Computed values

hybrid DFT (HSE06) predicts that a vacancy of O next to a vacancy of Si in alpha-quartz SiO2 (P3221) (charge -1, spin 1/2, about C1 symmetry, nucleus: O with 2 Si at 1.60 to 1.65 Å, 5.05 Å from the atom with the most spin) has a spin-up minus spin-down p occupation in the atom's PAW sphere of 0.016 electrons. hybrid DFT (HSE06) gives nickel replacing hafnium in monoclinic HfO2 (charge -2, spin 1, about C1 symmetry, nucleus: O with 3 Hf at 2.10 to 2.19 Å and 1 Ni at 2.20 Å, 2.2 Å from the atom with the most spin) a spin-up minus spin-down p occupation in the atom's PAW sphere of 0.021 electrons. hybrid DFT (HSE06) gives interstitial iron in corundum (Al2O3) (charge +1, spin 3/2, about Ci symmetry, nucleus: O with 4 Al at 1.88 to 2.04 Å and 1 Fe at 2.08 Å, 2.08 Å from the atom with the most spin, mean of 2 alike) a spin-up minus spin-down p occupation in the atom's PAW sphere of 0.027 electrons.